We ran DFT-r2SCAN on SrNi2C2 (Pm, no. 6) and found that its magnetic moment is 0.00 μB/atom.
We ran DFT-r2SCAN on CaTa2Ni4 (C2/m, no. 12) (remark: the magnetic order is undecided) and found that its magnetic moment is 0.01 μB/atom.
We ran r2SCAN+U on CuFeF6 (R32, no. 155) and found that its magnetic moment is 0.00 μB/atom.
We ran DFT-r2SCAN on Ga2N (P2_12_12, no. 18) and found that its magnetic moment is 0.00 μB/atom.
When Fe3O4 (Ama2, no. 40) is calculated with r2SCAN+U, the magnetic moment is 0.00 μB/atom. Experiment gives Fe3O4 (Fd-3m) a saturation moment per atom of 0.586 μB (approximate).
When Mn3Zn (P4/nmm, no. 129) is calculated with DFT-r2SCAN, the magnetic moment is 0.00 μB/atom.
When CaAg2Si (Cmcm) is calculated with DFT-r2SCAN, the magnetic moment is 0.00 μB/atom.
We ran r2SCAN+rVV10 on InSnSiN3 (Cc, no. 9) and found that its magnetic moment is 0.00 μB/atom.
We ran DFT-r2SCAN on ZrTa5C2 (Pm) and found that its magnetic moment is 0.00 μB/atom.
When NbF3 (I4/m, no. 87) is calculated with DFT-r2SCAN, the magnetic moment is 0.00 μB/atom.
When MnRuCu3As (Pmc21) is calculated with DFT-r2SCAN (remark: the magnetic order is undecided), the magnetic moment is 0.69 μB/atom.
When MnFeIr (Cmcm, no. 63) is calculated with DFT-r2SCAN, the magnetic moment is 0.00 μB/atom.
We ran DFT-r2SCAN on VMo2N4 (Pnnm, no. 58) and found that its magnetic moment is 0.00 μB/atom.
When AuScO (P4/nmm, no. 129) is calculated with DFT-r2SCAN, the magnetic moment is 0.00 μB/atom.
When FeRh3O6 (R3, no. 146) is calculated with DFT-r2SCAN, the magnetic moment is 0.00 μB/atom.
When Nb6WBi (F4132) is calculated with DFT-r2SCAN, the magnetic moment is 0.00 μB/atom.
We ran r2SCAN+rVV10 on Y2MoO7 (P-1, no. 2) and found that its magnetic moment is 0.00 μB/atom.
When HfTiON2 (Ibca) is calculated with r2SCANh, the magnetic moment is 0.00 μB/atom.
We ran r2SCAN+rVV10 on AlAsO4 (P-62c, no. 190) and found that its magnetic moment is 0.00 μB/atom.
When WCoB (Pnma, no. 62) is calculated with DFT-r2SCAN, the magnetic moment is 0.00 μB/atom.
When CrRuSbO7 (P-1, no. 2) is calculated with r2SCAN+U+rVV10 (remark: the magnetic order is undecided), the magnetic moment is 0.00 μB/atom.
We ran DFT-r2SCAN on SrGeO2 (P1, no. 1) and found that its magnetic moment is 0.00 μB/atom.
We ran r2SCAN+U on Mn2Ir3O8 (P4332) (remark: the magnetic order is undecided) and found that its magnetic moment is 0.31 μB/atom.
When NiHf2O5 (Pc, no. 7) is calculated with r2SCAN+U, the magnetic moment is 0.00 μB/atom.